First-principles data

zinc-blende SiC, P interstitial migration, path: the lowest for long-range travel, charge +1 | r²SCAN (remark: a change of spin could lower the barrier; a rival form or path lies close; not checked against measurements) | migration energy E$_m$ at ΔV/V$_0$ = -1.5% (hydrostatic): 2.290 eV | migration energy E$_m$ at ΔV/V$_0$ = +1.5% (hydrostatic): 2.550 eV | activation energy for migration in the most favorable orientation, (001) biaxial strain of -2%: 2.408 eV | activation energy for migration in the most favorable orientation, (001) biaxial strain of +2%: 2.695 eV | migration energy at -1% strain under uniaxial stress along [110], most favorable orientation: 2.354 eV | migration energy at +1% strain under uniaxial stress along [110], most favorable orientation: 2.451 eV
the gas-phase dissociative electron attachment e⁻ + C2H3Cl → CHClCH + H⁻, parent molecule: chloroethylene | ωB97M-V//ωB97X-D3(BJ) (remark: not checked against measurements) | 0 K thermochemical threshold energy: 4.02 eV
gas-phase dissociation Hf(MeCp)(NMe2)2⁺ → Hf(NMe2)2 + MeCp⁺ | ωB97M-V//ωB97X-D3(BJ) (remark: not checked against measurements; a ground state's spin is unsure) | energy change on dissociation at 0 K: 6.97 eV
Langmuir–Hinshelwood step W(OH)* + H* → W* + H$_2$O* on Si-terminated tetragonal WSi$_2$(112) | r2SCAN+rVV10//rev-vdW-DF2 (remark: this method puts whole depositions too far uphill) | ΔE of reaction with adsorbates at infinite separation: 2.25 eV
bare TiN(100) surface, inhibitor layer of trimethylamine (bound by NMe3 → C3H8N* + ½ H2), 1.78 nm² cell | rev-vdW-DF2//r2SCAN+rVV10 (remark: r2SCAN+rVV10 missed its lab check on layers' densities and losses; its electronic state is in doubt; this layer may not form) | saturation coverage θ$_{sat}$ (filled until no sites remain or further molecules gain over 0.5 eV less than the first): 2.8 molecules per nm²
aqueous-phase complex formation equilibrium [Co(H$_2$O)$_6$]³⁺ + NO$_3$⁻ ⇄ [Co(NO$_3$)(H$_2$O)$_5$]²⁺ + H$_2$O, ligand, in any protonation state: nitrate | PBE0-D3(BJ)/SMD//B3LYP-D4 with no outer waters (remark: the same calculation in ωB97M-V/SMD missed its lab check; the method's mean absolute error on like measurements is 8.8 log units) | log10 of the complex formation constant at 25 °C: 6.1
OH-terminated α-cristobalite SiO$_2$(101) bearing 4.9 single Si–OH groups per square nanometer, C atom (in C2H5Cl3Ta; bonded to 2 H, C and Ta) of the adsorbed product of the step O-TaCl4* + BEt3 → O-TaEtCl3* + BEt2Cl (earlier: TaCl5 binds at O-H and loses Cl as HCl), coverage 0.61 per nm² | r2SCAN on r2SCAN+rVV10 geometries (remark: the product may have lower forms) | Q$_{Bader}$ of C (ground state): -0.43 e | q$_{Bader}$(C) with the core hole (hole charge included): -1.23 e | gain in QTAIM electron population of the adsorbate due to the core hole (exaggerates the charge transfer): 0.15
gas-phase reaction AsCl2I → AsCl2 + I | a collision-limit estimate on ωB97M-V//PBE0-D3(BJ) (remark: not checked against measurements) | log10(k∞,max/s⁻¹) at 200 °C: -2.7 | log10(k∞,max/s⁻¹) at 300 °C: 0.6 | log10(k∞,max/s⁻¹) at 400 °C: 2.9